MoCl5/CoSi2(111), clean surface, Si-Co-Si trilayer termination, adsorbed without dissociation, 0.91/nm²
functional: rev-vdW-DF2
remark: not checked against measurements; at best metastable, as a reacted form is lower in r2SCAN+rVV10
binding energy to the surface (negative if bound): -2.66 eV

the aqueous cleavage of the Si-Si bond of SiH(SiH3)2-SiH3 (a cluster model of silicon) by HO2⁻ (keeping its O-O bond), 3 further explicit waters, etchant at 1 mol/L, an alternative to the lowest path found, associative path
functional: LC-ωPBE-D3(BJ)/SMD//B3LYP-D4
remark: this method missed its lab check
ΔG‡ at 25 °C (maximum rise in G from the reactants or any prior minimum): 101.7 kJ/mol

bare Mo(110) slab, reaction Mo(CO)6 → Mo(CO)5* + CO* at a full inhibitor layer of trimethoxy(propyl)silane (bound by Si(nPr)(OMe)3 → SiC5H13O2* + CH2O* + ½ H2; 2.0 per nm²), 1.54 nm² slab cell, gas phase at 10 Pa
functional: transition-state theory on r2SCAN+rVV10
remark: not checked against measurements; from a constrained structure, not a true saddle; other bonds change too; the inhibitors move aside, over an unknown barrier; the top may be a constrained point on the way into the layer; with estimated vibrations
log10 of the net rate per site in s⁻¹ at 150 °C, for this reaction in the absence of competing ones: -5.4
log10 of the net rate per site in s⁻¹ at 250 °C, for this reaction in the absence of competing ones: -4.4
log10 of the net rate per site in s⁻¹ at 350 °C, for this reaction in the absence of competing ones: -3.8

NH3-promoted Si–N hydrolysis of the silicon nitride model cluster Si(NHSiH3)2(OH)-NHSiH3 in water, associative pathway, 3 additional explicit waters, etchant concentration 1 mol/L
functional: ωB97M-V/C-PCM//B3LYP-D4
remark: this method missed its lab check; in ωB97M-V/SMD it lies below a neighboring minimum, so is no barrier from that side
ΔG_TS4 relative to the sum of the isolated reactants (Si-N scission, T = 25 °C): 39.5 kJ/mol

C6H6-covered Ru(0001), slab area 1.02 × 10⁻¹⁴ cm² per cell
functional: optB88-vdW//rev-vdW-DF2
remark: not checked against measurements; a forced packing, past saturation
mean energy of adsorption per adsorbed species at 3.9 nm⁻² (more negative = stronger binding, zero = unbound): -0.14 eV

a-InGaZnO4 (cooling rate 3 K/ps), O atom (bonded to 2 In, 1 Ga and 1 Zn; 2.27 Å from the defect) at an O vacancy (charge +2; the missing O was bonded to 2 In, 1 Ga and 1 Zn; nearest metals In at 2.0 Å, Zn at 2.1 Å, Ga at 2.3 Å, In at 2.8 Å and In at 2.8 Å)
functional: r²SCAN
remark: not checked against measurements; a learned potential made the glass; includes a lasting rearrangement of the glass; without the cell's charged background, about 0.2 eV higher per unit of positive charge; with the core hole its sign may differ
initial-state O 1s core-level shift (CLS) from the mean O binding energy in the defect-free film: 0.04 eV
ΔE_B(O 1s, initial state) with respect to the same site in the defect-free cell: 0.61 eV

HfO2:Ti (Pca2₁, Ti on 6.25% of cation sites), (001) film, -3% biaxial strain, Hf30Ti2O64 SQS cell, homogeneous polarization switching via Pbcm with O crossing the cation planes
functional: GGA-PBEsol
remark: not checked against measurements
polarization switching barrier: 107.7 meV per formula unit
energy difference between the reversed and initial states at fixed dopant positions: 0.1 meV per formula unit
c-axis spontaneous polarization, half the polarization change on switching: 65.5 μC cm⁻²

gaseous SbH2Ph, name: dihydrido(phenyl)antimony
functional: ωB97M-V//ωB97X-D3(BJ)
Sb 5p AO contribution to the ionized MO (vertical ionization): 62 %
Sb 5s AO contribution to the ionized MO (vertical ionization): 14 %
C 2p AO contribution to the ionized MO (vertical ionization): 14 %
H 1s AO contribution to the ionized MO (vertical ionization): 8 %
root-mean-square orbital radius r_rms of the electron removed by vertical ionization: 1.9 Å

amorphous InGaZnO_x (In/Ga/Zn molar ratio 4/1/1), O atom (bonded to 3 In and 1 Zn at 2.07 to 2.25 Å), pristine, quenched model 2
functional: HSE06 on r2SCAN geometries
remark: such values missed their lab check; a learned potential made the glass; the sign means little, as η is near 1
¹⁷O quadrupolar coupling constant C_Q: 2.74 MHz

amorphous InGaZnO_x (In/Ga/Zn molar ratio 3/1/2), In atom (bonded to 5 O; to 6 O without the defect; 2.35 Å from the defect) at an O vacancy (charge +2; the missing O was bonded to 3 In and 1 Zn; nearest metals In at 2.4 Å, In at 2.4 Å, In at 2.4 Å, Zn at 2.9 Å and In at 3.2 Å)
functional: HSE06 on r2SCAN geometries
remark: such values missed their lab check, which had only other elements; a learned potential made the glass
¹¹⁵In quadrupolar coupling constant C_Q: -268 MHz

amorphous Si44N62H26 (a model of SiN:H at 20 at.% H concentration), reaction Si-N + HF → Si-F + H-N of one molecule with one Si-N bond, one 1.78 Å bond, chosen for its low-lying saddle point, between the attacked Si (bonded to 4 N) and the leaving N (bonded to 1 H and 2 Si, at 112° and 133° to the bond)
functional: PBE0-D3(BJ) on r2SCAN+rVV10 geometries
remark: the glass is a bond-switching model; the highest of 2 saddles; the attacked bond doesn't fully break; a higher saddle may lie on the way
theoretical electronic gap of the cell at k = 0 in the transition state (TS): 5.73 eV

the reactant complex of the gas-phase reaction Ru(C2H5)Cp(CO) + Si(OOH)(OSiH3)3 → RuH(OOSi(OSiH3)3)(C2H5)Cp(CO), singlet; second reactant: a molecular model of a hydroperoxide; surface modeled: silica
functional: r2SCAN-D4//ωB97X-D3(BJ)
remark: not checked against measurements
relative enthalpy ΔH at 298 K (isolated reactants taken as zero): -47.9 kJ/mol

manganese-doped ZrO2, antipolar orthorhombic phase (Pbca), 6.25% of cation sites doped, 3.12% of oxygen sites vacant as compensation, fully relaxed, single Zr30Mn2O62 SQS
functional: LDA
remark: not checked against measurements
energy above the polar orthorhombic phase (Pca2_1): -10.0 meV per formula unit

atomic Cl adsorbed on fluorinated wurtzite ZnO(0001), with 5.6 bridging F per nm², coverage 0.92 per nm²
functional: rev-vdW-DF2//r2SCAN+rVV10
remark: not checked against measurements; a self-trapped state could be lower; the gap nearly closes, so it's sensitive to the cell and method; the slab has an unscreened polarization field; a bond of the surface opens
binding energy to the surface (negative if bound): -1.94 eV
adsorption energy using one-half the total energy of free Cl2 as the zero: -0.53 eV

cubic yttrium sesquioxide [Ia-3, #206], Se on the O site
functional: DD-RSH-CAM
remark: the host's gap may be too wide
(+2/+4) transition level above the valence band: 2.17 eV
(+2/+4) transition level below the conduction band: 4.91 eV
(0/+2) transition level above the valence band: 2.95 eV
(0/+2) transition level below the conduction band: 4.13 eV

zinc-blende Si0.5Ge0.5, germanium–silicon divacancy, an ordered alloy, charge -2, spin 1, about Cs symmetry, nucleus: Si with 3 Ge at 2.47 to 2.62 Å and 2 Si at 2.77 to 2.79 Å, 4.33 Å from the atom with the most spin
functional: PBEsol on HSE06 geometries
remark: not a gapped ground state in this method
Voronoi spin population of the atom: 0.045 electrons

free-standing (110) slab of monoclinic (P21/c) ZrO2 with 8 cation layers, with 3 adsorbed NH3 per face in a 39 Å² surface unit cell
functional: r2SCAN on r2SCAN+rVV10 geometries
remark: not checked against measurements
E_surf (mean of both faces, relative to the crystal and free NH3 at 0 K): 0.31 J/m²
total energy referenced to the bulk monoclinic (P21/c) crystal and isolated NH3 molecules at T = 0 K: 92.8 meV per cation
binding energy per adsorbed NH3 relative to the pristine film (negative for favorable binding): -0.949 eV

SiOCN glass (H atomic fraction 11%, model stoichiometry Si40O40N18C10H14), one CO molecule, most stable site in a single supercell, center 2.73 Å from the nearest unperturbed host atom, shortest guest–host distance d(O–H) = 2.47 Å, static
functional: r2SCAN+rVV10
remark: the glass is a bond-switching model; for the intact gas, which may also react with the glass
q_Bader(molecule): -0.01 e
molecular bond length d: 1.138 Å
maximum displacement d_max of any glass atom: 0.09 Å
strain energy of the glass network: 0.00 eV

TiSi (titanium monosilicide) [Pnma, #62], free-standing 1.09 nm thick (010) film, 6-atomic-layer-thick film
functional: PBEsol on rescaled r2SCAN geometries
remark: not checked against measurements
excess energy with respect to bulk at 0 K: 0.366 eV/atom
excess energy per unit nominal surface area at 0 K: 2.19 J/m²

CH3N(CH)CCHN(CH2)CH2* -> CH3N(C)CCHN(CH2)CH2* + H* on δ-Ni2Si(100) with Ni termination, in the b < a < c setting
functional: harmonic transition-state theory on optB88-vdW//rev-vdW-DF2
remark: the same calculation in rev-vdW-DF2 missed its lab check on barriers
log10 of the forward rate constant in s⁻¹ at 200 °C: 4.7
log10 of the forward rate constant in s⁻¹ at 300 °C: 6.2
log10 of the forward rate constant in s⁻¹ at 400 °C: 7.3
log10 of the site-normalized backward rate constant in s⁻¹ at unit coverages, 300 °C: 9.8

reaction cyclo[C(CCH)CCHCHCH]* → cyclo[C(C)CCHCHCH]* + CH* on Al/Ni-terminated NiAl(110)
functional: optB88-vdW//rev-vdW-DF2
remark: the same calculation in rev-vdW-DF2 missed its lab check
E_a from the adsorbed reactant: 1.47 eV

wurtzite GaN with Be on 2.08% of the cation sites and O on 2.08% of the anion sites, stress-free, one quasi-random Ga47BeN47O cell, uniform polarization reversal through the layered hexagonal structure
functional: HSE06 on r2SCAN+rVV10 geometries
theoretical energy gap (at the transition state): 2.74 eV

OH-terminated a-WO3 (4.1 OH/nm²) as a model for tungsten native oxide, dimethylbis(methylcyclopentadienyl)hafnium adsorbed, 1.46 nm² of surface per supercell
functional: transition-state theory on r2SCAN+rVV10
remark: not checked against measurements; one patch of a glass that a learned potential made
Arrhenius activation energy of molecular desorption at 250 °C: 0.88 eV
log10 of the prefactor of molecular desorption in s⁻¹ at 250 °C: 17.7
log10 of the rate coefficient for molecular desorption in s⁻¹ at 150 °C: 7.2
log10 of the rate coefficient for molecular desorption in s⁻¹ at 250 °C: 9.2
log10 of the rate coefficient for molecular desorption in s⁻¹ at 350 °C: 10.6
log10 of the rate coefficient for molecular desorption in s⁻¹ at 450 °C: 11.5

the reaction WOCl3* → WOCl2* + Cl* on W(110)
functional: rev-vdW-DF2
remark: this method missed its lab check; further bonds break past the saddle
E_a from the adsorbed reactant: 0.21 eV